{"compound": "trigonal PtTiHfSe₆", "space_group": "P3m1", "method": "HISS", "remark": "doubtful", "calculated lowest direct bandgap [eV]": 0.861}
{"compound": "TaIrGe", "space_group": "F-43m", "system": "-1% biaxial strain in the (110) plane", "method": "r2SCAN", "calculated density [g/cm3]": 13.98, "mean nearest-neighbour (NN) spacing [angstrom]": 2.572, "d_min(Ge–first shell) [angstrom]": 2.572, "first-shell Ge bond distance (max.) [angstrom]": 2.591, "(110) out-of-plane strain [%]": 0.884}
{"compound": "orthorhombic GaAl₄N₅", "space_group": "Immm", "method": "OFR2", "calculated VBM–CBM gap [eV]": 3.2}
{"compound": "tetragonal GaNi₂Co", "space_group": "P4/mmm", "system": "uniaxially strained by -2% along [001]", "method": "PBEsol", "mean atomic volume [Å³ per atom]": 11}